Relaxed structures from a DFT study of these cases:
- N on Si's site with added H near the interface of SiO2 on Si(001) (model 2)
- N on Si's site near the interface of SiO2 on Si(001) (model 2)

They can include metastable forms and reference structures, such as a clean host or a free molecule. Learned potentials proposed many of the starting structures, and made any amorphous part.

A periodic cell (H6NO84Si166, net moment 1 μB), relaxed in r2SCAN:
257
Lattice="12.1738 0 0 0 12.1738 0 0.0833 -0.0539 29.9199" pbc="T T T"
H 12.095 8.202 0.064
Si 9.041 6.949 0.201
Si 4.096 5.25 0.646
Si 7.018 10.744 0.568
O 7.824 7.924 0.674
Si 0.91 0.416 0.833
O 8.589 5.565 0.911
O 3.859 6.799 1.049
H 3.501 1.231 1.123
Si 10.041 3.007 1.089
Si 11.136 7.759 1.091
O 2.024 11.427 1.139
Si 4.887 1.755 1.216
Si 0.004 4.093 1.221
Si 10.89 11.644 1.272
O 2.968 9.101 1.877
Si 7.297 8.835 1.954
Si 6.125 0.056 2.223
Si 8.715 4.593 2.226
Si 1.113 2.339 2.31
Si 4.722 3.762 2.356
Si 3.523 7.65 2.405
Si 2.493 10.564 2.45
Si 9.897 1.153 2.486
Si 12.033 6.07 2.458
Si 10.969 9.653 2.474
Si 6.719 4.275 3.53
Si 5.562 8.001 3.513
Si 7.907 0.664 3.644
Si 9.01 9.187 3.631
Si 4.33 11.496 3.62
Si 2.944 3.011 3.678
Si 1.777 6.678 3.697
Si 10.252 5.463 3.817
Si 0.618 10.223 3.828
Si 11.623 1.815 3.882
Si 6.106 6.126 4.898
Si 3.657 1.167 4.978
Si 7.285 2.482 4.993
Si 2.371 4.842 5.049
Si 4.915 9.715 5.026
Si 8.469 10.994 5.025
Si 9.619 7.349 5.05
Si 0.029 12.107 5.132
Si 10.945 3.659 5.158
Si 1.206 8.429 5.168
Si 4.268 5.481 6.312
Si 1.875 0.564 6.424
Si 5.465 1.831 6.355
Si 9.086 3.038 6.428
Si 7.834 6.705 6.407
Si 11.485 7.888 6.434
Si 3.079 9.095 6.416
Si 6.684 10.357 6.415
Si 10.316 11.541 6.407
Si 0.594 4.269 6.482
Si 6.073 0.012 7.745
Si 4.856 3.66 7.721
Si 9.719 1.197 7.762
Si 1.228 2.401 7.774
Si 8.472 4.876 7.767
Si 12.121 6.086 7.814
Si 3.663 7.271 7.755
Si 7.263 8.527 7.782
Si 10.921 9.729 7.784
Si 2.455 10.921 7.79
Si 7.903 0.586 9.111
Si 11.563 1.782 9.123
Si 3.043 3.038 9.123
Si 6.659 4.256 9.13
Si 10.294 5.461 9.15
Si 1.809 6.708 9.119
Si 5.449 7.912 9.148
Si 9.1 9.117 9.135
Si 0.588 10.338 9.136
Si 4.272 11.567 9.132
Si 3.636 1.198 10.497
Si 7.265 2.394 10.457
Si 10.926 3.608 10.462
Si 2.425 4.878 10.466
Si 6.079 6.097 10.504
Si 9.719 7.308 10.499
Si 1.197 8.521 10.506
Si 4.852 9.751 10.506
Si 8.51 10.947 10.491
Si 12.149 12.144 10.536
Si 9.095 2.97 11.8
Si 0.582 4.259 11.791
Si 4.246 5.487 11.847
Si 6.69 10.368 11.846
Si 1.826 0.56 11.887
Si 5.462 1.793 11.853
Si 7.907 6.733 11.866
Si 11.535 7.912 11.876
Si 3.013 9.161 11.86
Si 10.309 11.52 11.91
Si 1.22 2.452 13.134
Si 8.536 4.832 13.094
Si 9.624 1.173 13.242
Si 4.893 3.646 13.177
Si 12.161 6.064 13.182
Si 3.668 7.346 13.183
Si 7.349 8.607 13.234
Si 6.003 12.129 13.246
Si 10.94 9.7 13.319
Si 2.368 10.899 13.332
Si 11.559 1.779 14.427
Si 3.061 3.027 14.495
Si 6.744 4.318 14.489
Si 10.312 5.399 14.498
Si 1.83 6.72 14.489
Si 5.51 8.005 14.528
Si 7.744 0.606 14.663
Si 9.123 9.165 14.737
Si 4.226 11.446 14.676
Si 0.546 10.266 14.771
Si 3.454 1.135 15.833
Si 11.021 3.557 15.816
Si 2.671 4.96 15.768
Si 6.4 6.248 15.787
Si 12.005 0.056 15.938
Si 7.285 2.585 15.949
Si 9.449 7.097 15.897
Si 1.128 8.321 16.096
Si 4.822 9.617 16.128
Si 8.428 11.033 16.133
O 7.904 6.66 16.436
O 6.026 2.687 17.012
Si 0.764 4.325 16.96
Si 4.372 6.099 17.1
Si 10.023 0.286 17.211
Si 9.314 2.595 17.178
Si 1.645 0.657 17.251
Si 11.502 7.098 17.251
Si 3.223 8.261 17.341
Si 6.663 10.219 17.528
Si 4.651 2.028 17.581
O 0.062 5.676 17.585
H 2.125 11.65 18.029
O 3.464 2.91 18.327
N 4.966 5.005 18.317
Si 1.814 2.755 18.378
O 5.172 1.001 18.71
O 8.99 3.247 18.667
O 10.713 10.023 18.693
O 11.173 7.501 18.785
O 3.014 8.535 18.959
Si 5.856 11.771 19.087
Si 10.693 11.556 19.233
Si 7.237 8.785 19.422
O 6.333 7.423 19.529
O 8.812 8.378 19.537
Si 10.394 8.68 19.524
O 5.197 5.053 19.645
O 4.672 10.945 19.829
O 12.178 11.918 19.806
O 1.307 3.046 19.909
O 7.063 12.1 20.109
Si 9.262 3.158 20.26
O 10.871 3.099 20.414
Si 5.51 6.43 20.509
Si 2.948 8.221 20.548
O 9.638 11.609 20.475
H 6.928 9.558 20.643
O 2.461 12.086 20.82
O 8.655 1.825 20.917
O 4.106 7.13 20.939
Si 8.344 0.251 21.02
O 1.452 7.757 20.951
O 11.086 8.831 20.971
Si 0.169 2.911 21.054
O 8.542 4.384 21.053
Si 3.703 11.068 21.108
Si 0.873 0.015 21.156
O 3.18 9.572 21.4
O 0.41 1.456 21.72
O 6.411 5.855 21.733
Si 12.219 7.958 21.737
O 11.596 6.478 21.877
O 0.294 3.995 22.226
Si 7.454 4.696 22.232
O 0.605 11.1 22.29
O 4.596 11.541 22.357
H 8.086 12.053 22.411
O 6.659 3.335 22.643
Si 12.012 5.355 22.948
O 0.209 8.712 23.17
O 8.225 5.188 23.579
Si 12.233 10.281 23.552
O 4.99 1.551 23.671
Si 4.622 -0.006 23.837
O 1.105 5.91 23.762
O 10.7 10.751 23.793
Si 6.136 2.623 24.008
O 10.81 5.213 23.994
O 3.157 11.97 24.491
Si 9.412 4.763 24.611
O 7.322 1.837 24.798
O 9.533 3.154 24.753
O 8.203 10.615 24.792
O 5.719 11.455 24.771
O 5.496 3.764 24.945
O 5.58 6.377 24.908
O 0.955 10.585 24.874
O 3.223 5.215 24.962
O 6.282 8.902 24.969
Si 9.721 11.082 25.037
Si 1.649 5.436 25.193
O 9.649 0.522 25.252
Si 8.808 1.895 25.449
Si 4.74 5.091 25.425
Si 6.735 10.389 25.407
Si 2.376 11.018 25.53
O 0.963 4.004 25.586
Si 6.009 7.601 25.87
O 3.271 9.723 25.909
O 9.194 5.469 26.057
O 1.323 6.625 26.247
O 10.309 10.165 26.229
O 2.903 2.499 26.529
Si 1.363 2.936 26.748
O 7.341 7.231 26.708
O 0.441 1.577 26.816
O 4.812 7.891 26.918
O 2.141 11.778 26.934
O 8.712 2.209 27.029
O 4.744 5.119 27.044
O 6.721 10.492 27.041
H 3.601 2.635 27.178
Si 8.258 6.022 27.259
Si 3.714 9.001 27.301
O 12.022 8.515 27.511
Si 1.094 7.444 27.625
Si 11.122 9.881 27.584
Si 0.876 0.258 27.689
O 7.302 4.796 27.743
O 11.981 11.232 27.858
O 2.419 8.315 27.981
O 5.426 2.897 28.063
O 1.121 3.721 28.125
Si 5.761 4.492 28.115
O 5.521 0.277 28.266
O 4.428 10.045 28.326
Si 5.846 10.85 28.388
O 9.257 0.147 28.508
Si 8.849 1.715 28.546
O 9.12 6.601 28.509
O 0.898 6.294 28.768
O 9.994 9.787 28.77
Si 5.851 1.664 29.043
O 1.229 0.777 29.186
O 7.44 1.825 29.326
Si 1.289 4.791 29.302
O 9.863 2.645 29.395
O 5.459 5.129 29.562
Si 9.378 11.09 29.597
O 2.861 4.719 29.749

A periodic cell (H6NO84Si166, net moment 1 μB), relaxed in r2SCAN:
257
Lattice="12.1738 0 0 0 12.1738 0 0.0833 -0.0539 29.9199" pbc="T T T"
H 12.098 8.218 0.061
Si 9.031 6.941 0.165
Si 4.104 5.263 0.638
Si 7.012 10.745 0.574
O 7.826 7.922 0.66
Si 0.909 0.417 0.841
O 8.594 5.561 0.894
O 3.899 6.815 1.048
H 3.508 1.236 1.133
Si 10.04 3.005 1.086
Si 11.132 7.755 1.071
O 2.029 11.431 1.14
Si 4.895 1.761 1.216
Si 0.003 4.086 1.22
Si 10.887 11.642 1.269
Si 7.307 8.828 1.949
O 2.984 9.106 1.878
Si 6.131 0.061 2.228
Si 8.721 4.597 2.218
Si 1.119 2.339 2.315
Si 4.733 3.771 2.349
Si 12.037 6.071 2.448
Si 3.54 7.654 2.405
Si 2.501 10.567 2.449
Si 9.904 1.152 2.489
Si 10.972 9.647 2.466
Si 6.73 4.276 3.53
Si 5.577 8.001 3.518
Si 7.917 0.662 3.65
Si 9.02 9.181 3.631
Si 4.339 11.497 3.625
Si 2.957 3.014 3.676
Si 1.787 6.676 3.687
Si 10.261 5.462 3.813
Si 0.624 10.218 3.823
Si 11.631 1.812 3.886
Si 6.122 6.124 4.903
Si 3.671 1.169 4.982
Si 7.299 2.482 4.997
Si 2.384 4.843 5.047
Si 4.934 9.716 5.03
Si 8.484 10.989 5.029
Si 9.635 7.347 5.053
Si 0.043 12.103 5.133
Si 10.957 3.659 5.16
Si 1.221 8.427 5.164
Si 4.283 5.476 6.314
Si 1.89 0.56 6.427
Si 5.482 1.826 6.361
Si 9.103 3.033 6.436
Si 7.852 6.699 6.412
Si 11.504 7.884 6.437
Si 3.097 9.09 6.415
Si 6.704 10.352 6.424
Si 10.333 11.534 6.413
Si 0.61 4.266 6.483
Si 4.874 3.656 7.726
Si 6.095 0.006 7.755
Si 9.738 1.19 7.772
Si 1.246 2.398 7.779
Si 8.493 4.872 7.776
Si 12.143 6.082 7.819
Si 3.682 7.267 7.757
Si 7.288 8.52 7.79
Si 10.945 9.724 7.792
Si 2.478 10.916 7.793
Si 7.925 0.573 9.127
Si 11.585 1.775 9.132
Si 3.064 3.033 9.13
Si 6.681 4.247 9.138
Si 1.833 6.702 9.126
Si 9.129 9.105 9.146
Si 0.617 10.33 9.146
Si 4.295 11.557 9.14
Si 10.319 5.456 9.158
Si 5.471 7.901 9.152
Si 3.662 1.192 10.504
Si 7.29 2.386 10.47
Si 10.953 3.604 10.47
Si 2.453 4.874 10.476
Si 6.104 6.088 10.511
Si 9.754 7.301 10.516
Si 1.227 8.512 10.519
Si 4.878 9.737 10.514
Si 8.535 10.929 10.509
Si 12.181 12.137 10.546
Si 9.123 2.965 11.809
Si 0.611 4.253 11.8
Si 1.859 0.555 11.902
Si 5.486 1.784 11.866
Si 4.277 5.477 11.861
Si 7.934 6.725 11.871
Si 11.575 7.899 11.901
Si 3.046 9.143 11.875
Si 6.713 10.34 11.864
Si 10.346 11.501 11.918
Si 1.26 2.455 13.148
Si 8.566 4.832 13.103
Si 9.668 1.161 13.236
Si 4.924 3.639 13.197
Si 0.036 6.048 13.212
Si 3.709 7.333 13.209
Si 6.028 12.111 13.25
Si 7.37 8.577 13.262
Si 10.976 9.687 13.344
Si 2.403 10.885 13.339
Si 11.599 1.767 14.429
Si 3.096 3.026 14.528
Si 6.78 4.315 14.502
Si 10.342 5.394 14.508
Si 1.892 6.686 14.528
Si 7.789 0.586 14.638
Si 5.546 7.958 14.583
Si 4.257 11.423 14.689
Si 9.148 9.147 14.754
Si 0.595 10.251 14.79
Si 3.479 1.115 15.837
Si 11.045 3.544 15.811
Si 12.06 0.05 15.947
Si 7.333 2.554 15.913
Si 2.739 4.947 15.856
Si 6.436 6.204 15.874
Si 9.486 7.085 15.923
Si 1.183 8.294 16.114
Si 8.458 11.03 16.126
Si 4.867 9.604 16.155
O 7.952 6.634 16.479
O 6.058 2.626 16.951
Si 0.775 4.314 16.959
Si 10.065 0.268 17.185
Si 9.347 2.557 17.162
Si 1.69 0.659 17.278
Si 4.456 6.056 17.27
Si 11.542 7.089 17.269
Si 3.28 8.239 17.376
Si 6.686 10.296 17.548
Si 4.668 2.053 17.56
O 0.076 5.656 17.599
H 2.155 11.649 18.057
O 3.501 3.031 18.222
Si 1.861 2.786 18.369
O 10.818 10.018 18.648
O 5.093 1.051 18.746
O 9.006 3.152 18.664
O 11.225 7.495 18.806
N 5.024 5.484 18.948
O 5.691 4.363 18.963
O 3.011 8.581 18.969
Si 5.862 11.857 19.101
Si 10.723 11.544 19.205
O 8.857 8.411 19.46
Si 10.439 8.699 19.496
Si 7.315 8.938 19.466
O 6.329 7.666 19.689
O 12.175 11.949 19.829
O 1.404 3.092 19.914
O 4.733 10.979 19.873
O 7.081 0.112 20.073
Si 9.337 3.127 20.246
O 10.954 3.179 20.341
Si 5.442 6.492 20.352
O 9.604 11.518 20.393
Si 2.929 8.246 20.554
H 7.166 9.779 20.672
O 2.474 12.088 20.83
O 4.046 7.11 20.919
Si 8.39 0.242 20.998
O 8.87 1.777 20.984
Si 0.23 2.967 21.028
O 8.553 4.327 21.009
O 1.429 7.81 20.953
O 11.076 8.88 20.965
Si 3.725 11.082 21.126
Si 0.887 0.05 21.167
O 3.204 9.584 21.409
O 6.293 5.67 21.469
O 0.449 1.51 21.699
Si 12.197 8.001 21.738
O 11.575 6.521 21.856
Si 7.385 4.625 22.107
O 0.323 4.05 22.206
O 0.596 11.161 22.321
O 4.602 11.541 22.39
H 8.098 11.992 22.366
O 6.639 3.254 22.579
Si 11.962 5.386 22.924
O 0.185 8.754 23.17
O 8.105 5.196 23.466
Si 12.203 10.32 23.561
O 4.924 1.564 23.69
O 1.003 5.958 23.8
O 10.664 10.778 23.786
Si 4.589 0.002 23.865
O 10.701 5.205 23.889
Si 6.093 2.624 23.977
Si 9.295 4.789 24.513
O 3.117 11.961 24.493
O 9.425 3.183 24.698
O 7.249 1.843 24.817
O 8.167 10.623 24.799
O 5.684 11.488 24.821
O 5.468 3.817 24.857
O 3.168 5.228 24.923
O 5.516 6.417 24.893
O 0.906 10.608 24.9
O 6.224 8.931 24.981
Si 9.684 11.108 25.03
O 9.599 0.55 25.225
Si 1.601 5.459 25.198
Si 8.751 1.918 25.43
Si 4.689 5.112 25.382
Si 6.703 10.407 25.427
Si 2.336 11.029 25.546
O 0.91 4.03 25.595
Si 5.948 7.624 25.873
O 3.218 9.729 25.934
O 9.094 5.515 25.956
O 10.287 10.202 26.225
O 1.32 6.645 26.267
O 2.875 2.524 26.458
Si 1.341 2.951 26.737
O 7.277 7.253 26.714
O 0.413 1.597 26.83
O 4.754 7.894 26.93
O 2.121 11.807 26.943
O 8.713 2.231 27.015
O 4.7 5.103 27.002
H 3.57 2.586 27.123
O 6.708 10.49 27.062
Si 8.206 6.032 27.213
Si 3.671 9.014 27.325
O 11.991 8.527 27.505
Si 1.065 7.458 27.642
Si 11.099 9.899 27.577
Si 0.852 0.277 27.699
O 7.262 4.792 27.687
O 11.963 11.244 27.865
O 5.394 2.889 28.04
O 2.379 8.336 28.021
O 1.155 3.726 28.127
Si 5.724 4.486 28.073
O 5.507 0.277 28.275
O 4.406 10.053 28.339
Si 5.829 10.85 28.403
O 9.24 0.161 28.504
Si 8.84 1.732 28.532
O 9.085 6.582 28.471
O 0.861 6.295 28.771
O 9.971 9.799 28.763
Si 5.838 1.673 29.034
O 1.215 0.788 29.195
O 7.427 1.851 29.303
Si 1.28 4.799 29.306
O 9.855 2.65 29.392
O 5.439 5.128 29.521
Si 9.364 11.104 29.593
O 2.845 4.754 29.772

A periodic cell (H6NO84Si166, net moment 1 μB), relaxed in r2SCAN:
257
Lattice="12.1738 0 0 0 12.1738 0 0.0833 -0.0539 29.9199" pbc="T T T"
H 12.094 8.224 0.068
Si 9.02 6.942 0.161
Si 4.098 5.271 0.647
Si 7.003 10.75 0.586
O 7.82 7.925 0.665
Si 0.906 0.42 0.847
O 8.587 5.564 0.897
H 3.508 1.242 1.144
Si 10.031 3.008 1.093
O 3.906 6.825 1.058
Si 11.123 7.758 1.073
Si 4.895 1.769 1.226
Si 12.167 4.088 1.23
O 2.026 11.436 1.152
Si 10.881 11.647 1.274
O 2.983 9.112 1.889
Si 7.304 8.831 1.956
Si 6.128 0.067 2.24
Si 8.714 4.603 2.223
Si 1.114 2.343 2.322
Si 4.729 3.778 2.358
Si 3.539 7.661 2.415
Si 9.9 1.156 2.498
Si 12.03 6.076 2.454
Si 10.968 9.65 2.47
Si 2.498 10.572 2.461
Si 6.725 4.283 3.539
Si 5.574 8.007 3.53
Si 9.017 9.186 3.638
Si 4.336 11.504 3.636
Si 7.915 0.666 3.661
Si 2.951 3.021 3.684
Si 1.782 6.682 3.692
Si 10.255 5.468 3.82
Si 0.619 10.221 3.831
Si 11.627 1.817 3.895
Si 6.12 6.131 4.914
Si 3.668 1.176 4.99
Si 7.296 2.488 5.006
Si 4.932 9.723 5.042
Si 8.483 10.993 5.039
Si 2.38 4.851 5.056
Si 9.632 7.352 5.062
Si 0.04 12.107 5.143
Si 10.953 3.665 5.168
Si 1.218 8.431 5.172
Si 4.28 5.485 6.323
Si 1.889 0.565 6.436
Si 5.478 1.833 6.369
Si 9.099 3.039 6.447
Si 7.851 6.707 6.423
Si 11.502 7.888 6.447
Si 3.093 9.095 6.425
Si 6.703 10.357 6.435
Si 10.333 11.538 6.425
Si 0.606 4.275 6.492
Si 4.875 3.665 7.733
Si 6.088 0.011 7.761
Si 9.735 1.195 7.782
Si 1.247 2.406 7.784
Si 8.492 4.88 7.786
Si 12.141 6.09 7.833
Si 3.683 7.275 7.77
Si 7.288 8.526 7.805
Si 10.944 9.727 7.805
Si 2.474 10.921 7.805
Si 7.917 0.576 9.132
Si 11.587 1.784 9.135
Si 3.066 3.043 9.135
Si 6.68 4.26 9.147
Si 1.834 6.709 9.139
Si 10.315 5.464 9.173
Si 5.472 7.909 9.169
Si 9.129 9.11 9.162
Si 0.614 10.332 9.161
Si 4.292 11.558 9.151
Si 3.66 1.199 10.503
Si 7.295 2.396 10.468
Si 10.964 3.612 10.479
Si 2.463 4.884 10.487
Si 6.106 6.097 10.53
Si 9.753 7.307 10.539
Si 1.232 8.517 10.538
Si 4.874 9.741 10.535
Si 8.518 10.934 10.519
Si 12.167 12.146 10.55
Si 9.134 2.966 11.807
Si 0.624 4.267 11.811
Si 1.852 0.559 11.892
Si 5.491 1.792 11.855
Si 4.279 5.494 11.883
Si 7.931 6.734 11.899
Si 11.581 7.903 11.918
Si 3.05 9.14 11.906
Si 6.707 10.332 11.894
Si 10.317 11.528 11.92
Si 1.254 2.452 13.141
Si 8.598 4.831 13.097
Si 4.93 3.637 13.188
Si 0.077 6.061 13.238
Si 6.034 12.13 13.247
Si 9.647 1.182 13.27
Si 3.722 7.338 13.261
Si 7.341 8.567 13.316
Si 10.945 9.711 13.317
Si 2.398 10.905 13.338
Si 11.594 1.792 14.441
Si 3.096 3.02 14.503
Si 6.807 4.296 14.471
Si 10.38 5.389 14.505
Si 1.917 6.708 14.603
Si 7.756 0.605 14.688
Si 5.523 7.948 14.687
Si 0.546 10.305 14.745
Si 4.263 11.455 14.673
Si 9.15 9.154 14.758
Si 3.503 1.137 15.837
Si 11.062 3.557 15.847
Si 2.772 4.905 15.86
Si 6.514 6.152 15.874
Si 9.531 7.084 15.902
Si 12.061 0.079 15.952
Si 7.305 2.595 15.972
Si 1.083 8.393 16.07
Si 8.459 11.029 16.14
Si 4.843 9.678 16.171
O 8.022 6.593 16.469
O 6.037 2.805 17.043
Si 0.818 4.32 16.986
Si 10.068 0.27 17.2
Si 9.347 2.559 17.181
Si 1.706 0.682 17.278
N 3.764 7.096 17.305
Si 11.549 7.111 17.258
Si 4.657 5.726 17.371
Si 3.055 8.571 17.434
Si 4.695 2.041 17.581
O 0.148 5.707 17.559
Si 6.695 10.267 17.558
H 2.171 11.675 18.062
O 3.546 2.982 18.316
Si 1.888 2.789 18.415
O 10.86 10.018 18.647
O 5.225 1.032 18.714
O 9.013 3.141 18.69
O 11.208 7.481 18.797
O 5.09 5.318 18.924
O 2.773 8.915 19.018
Si 5.906 11.808 19.128
Si 10.754 11.54 19.214
Si 7.296 8.823 19.42
O 6.445 7.447 19.482
O 8.88 8.458 19.493
Si 10.466 8.706 19.502
O 12.204 11.962 19.829
O 4.725 10.987 19.877
O 1.411 3.067 19.958
O 7.103 0.007 20.146
Si 5.447 6.35 20.141
Si 9.34 3.095 20.272
O 10.956 3.132 20.375
O 9.651 11.5 20.416
Si 2.942 8.285 20.515
O 4.081 7.116 20.633
H 6.987 9.579 20.654
O 2.484 12.031 20.876
Si 8.426 0.194 21.038
O 8.854 1.745 20.995
O 8.541 4.291 21.022
O 1.488 7.787 21.016
O 11.132 8.872 20.957
Si 0.233 2.933 21.068
Si 0.898 0.019 21.189
Si 3.757 11.047 21.162
O 6.237 5.581 21.363
O 3.312 9.53 21.484
O 0.469 1.479 21.739
Si 12.232 7.981 21.748
O 11.596 6.502 21.832
Si 7.34 4.605 22.084
O 0.305 4.021 22.242
O 0.569 11.118 22.32
O 4.643 11.552 22.404
H 8.172 11.953 22.415
O 6.612 3.231 22.582
Si 11.936 5.375 22.924
O 0.166 8.723 23.194
O 8.044 5.205 23.443
Si 12.179 10.291 23.571
O 4.888 1.569 23.727
O 0.959 5.952 23.823
O 10.641 10.758 23.794
Si 4.579 0 23.883
O 10.644 5.22 23.851
Si 6.067 2.623 23.991
Si 9.242 4.801 24.486
O 3.096 11.931 24.475
O 9.382 3.196 24.677
O 7.222 1.844 24.836
O 8.147 10.625 24.821
O 5.455 3.832 24.857
O 3.14 5.222 24.925
O 5.48 6.43 24.902
O 0.882 10.596 24.908
O 5.664 11.502 24.862
O 6.194 8.942 25
Si 9.666 11.111 25.036
O 9.581 0.557 25.207
Si 1.575 5.458 25.212
Si 8.733 1.925 25.425
Si 4.662 5.118 25.385
Si 6.684 10.412 25.451
Si 2.314 11.018 25.544
O 0.881 4.032 25.619
O 9.053 5.526 25.934
Si 5.918 7.632 25.886
O 3.194 9.721 25.949
O 10.272 10.221 26.241
O 1.311 6.649 26.279
O 2.855 2.519 26.455
O 7.249 7.258 26.724
O 0.393 1.599 26.848
Si 1.325 2.95 26.75
O 2.106 11.813 26.934
O 8.723 2.238 27.011
O 4.673 5.102 27.006
O 4.731 7.895 26.953
H 3.555 2.578 27.115
O 6.696 10.486 27.087
Si 8.181 6.034 27.207
Si 3.648 9.016 27.344
O 11.97 8.527 27.511
Si 11.085 9.904 27.587
Si 0.843 0.276 27.706
O 7.24 4.79 27.68
Si 1.046 7.46 27.654
O 11.96 11.241 27.883
O 5.372 2.889 28.043
O 2.356 8.34 28.043
O 1.16 3.721 28.145
Si 5.703 4.486 28.072
O 5.489 0.278 28.289
O 4.385 10.058 28.355
Si 5.81 10.851 28.421
O 9.231 0.166 28.509
Si 8.835 1.738 28.53
O 9.065 6.577 28.467
O 0.838 6.292 28.778
O 9.959 9.803 28.774
Si 5.827 1.678 29.037
O 1.218 0.785 29.201
O 7.417 1.86 29.291
Si 1.269 4.801 29.318
O 9.846 2.653 29.399
O 5.427 5.129 29.522
Si 9.353 11.111 29.6
O 2.832 4.771 29.792
